Calculated properties

compound, system, functional, remark, "log10 of the net rate per site in s⁻¹, ignoring competing reactions (150 °C)", "log10 of the net rate per site in s⁻¹, ignoring competing reactions (250 °C)", "log10 of the net rate per site in s⁻¹, ignoring competing reactions (350 °C)", "log10 of the net rate per site in s⁻¹, ignoring competing reactions (450 °C)"
hydroxylated monoclinic ZrO2(-111) facet bearing 4.5 bridging OH groups per square nanometer, "reaction Hf(NMe2)4 → Hf(NMe2)3* + NMe2* (Hf(NMe2)4 = tetrakis(dimethylamido)hafnium), supercell area 1.33 nm², p_gas = 10 Pa", transition-state theory on ωB97M-V//r2SCAN+rVV10, "r2SCAN+rVV10 missed its lab check on sticking probabilities; includes a rearrangement of the surface; the product can fall back, so it assumes a further step that takes 1 s; with estimated vibrations", -5.8, -4.7, -3.9, -3.5